At the rev-vdW-DF2 level, an ordered monolayer of the thiol C4H10S (R-SH → RS* + ½ H2, R = butyl) on clean TiN(100) surface (grafting density 3.74 molecules/nm², 1 per simulation cell) (remark: this kind of calculation missed its lab check) shows a molecular layer thickness, taken as the vertical distance from the uncoated surface's top atom to the layer's top atom, H not counted of 5.2 Å.
According to r²SCAN + transition-state theory with r²SCAN vibrations, interstitial Pt in Pt2Si (I4/mmm) (remark: this method missed its lab check on diffusion in compounds) has a log10 D_defect (cm²/s) at 300 °C, in-plane (⊥ c) of -9.7.
According to rev-vdW-DF2//r²SCAN+rVV10, the reaction Al* + 3 F* + 3 Ga(NMe2)3(g) → Al vacancy + Al(NMe2)3(g) + 3 GaF(NMe2)2(g) at a top Al atom (originally bonded to 3 F and 3 O) on fluorine-passivated α-Al2O3(0001) with 10.2 fluorine atoms per nm² (with surface reconstruction, 1.37 nm² surface cell) (remark: r2SCAN+rVV10 missed its lab check on which materials etch; the starting site has a lower form; the surface has many rebuilt forms, and lower ones may exist) has an overall reaction energy per atom removed of 4.97 eV.
At the DFT (r2SCAN) level, Al_Si–N_Si in diamond cubic Si (Fd-3m) (q = 0) (remark: such values missed their lab check; one k-point can split like atoms by about 0.3 eV; the frozen core may make Si's shifts 10 to 20% too large) shows a ΔEB(Si 2p) relative to the perfect crystal (initial state, mean of 3 atoms 2.5 Å from the defect centre) of 1.17 eV, a ΔEB(Si 2p) relative to the perfect crystal (initial state, mean of 3 atoms 3.1 Å from the defect centre) of -0.46 eV, a ΔEB(Si 2p) relative to the perfect crystal (initial state, mean of 5 atoms 3.8 Å from the defect centre) of 0.15 eV and a ΔEB(Si 2p) relative to the perfect crystal (initial state, mean of 3 atoms 4.5 Å from the defect centre) of 0.13 eV.